Task: estimate the optB88-vdW result for the (100) surface of KInSe (space group Cmcm) (12.1 Å film) (remark: doubtful).
Answer: work function 3.14 eV

Task: estimate the PBEsol result for a (101) film of FeAu4 (about 8 Å thick ({551} on the underlying cubic axes), with Hg for the outermost Au).
Answer: work function 4.69 eV

Task: estimate the r²SCAN result for the (100) surface of RhCo5Ni2 (space group Pmmn) (6.0 Å film).
Answer: work function 4.84 eV

Q: What does MS1 give for the (001) surface plane of tetragonal Ni4S (space group P-421c) (10.0 Å film)?
A: The work function is 4.33 eV.

Task: estimate the PBEsol result for the (100) surface plane of tetragonal HfZrAg (space group I4mm) (6.4 Å film).
Answer: work function 3.60 eV

Task: estimate the PBEsol result for the (001) surface of Mg2PdSn2 (space group I41/amd) (4.9 Å film) (remark: doubtful).
Answer: work function 3.95 eV

Q: What does HSE06 give for the (100) surface plane of orthorhombic Y3Ir (space group Pnma) (3.6 Å film)?
A: The work function is 2.84 eV.

Q: What does HSEsol give for the (101) surface plane of tetragonal V8W (space group I4/mmm) (11.3 Å film)?
A: The work function is 3.87 eV.

Task: estimate the r²SCAN result for a film with its surfaces parallel to the (100) planes of Pd2Au3In2 (about 9 Å thick (on the ordered crystal's own axes), with Sn for the outermost Pd).
Answer: work function 4.36 eV

Q: What does HSE06 give for a film with its surfaces parallel to the (100) planes of Ti2NbC (about 10 Å thick (on the ordered crystal's own axes), with Cr for the outermost Ti) (remark: doubtful)?
A: The work function is 4.34 eV.

Task: estimate the r²SCAN result for the (010) surface plane of monoclinic TaV2N (space group C2/m) (8.7 Å film).
Answer: work function 4.40 eV

Q: What does HISS give for the (10-11) surface plane of rhombohedral Ni2Se3 (space group R-3c) (10.0 Å film)?
A: The work function is 5.76 eV.